First-principles data

PET-OMat-S+D3(BJ) (machine-learned potential) predicts that TiZrBa2O6 in P4/mmm, tetragonal (uniaxially strained by +1.5% along [110]) has an energy difference ΔE with respect to the unstrained lattice of 2.399 meV atom⁻¹ and a σ (uniaxial, tension positive) of 3.650 GPa.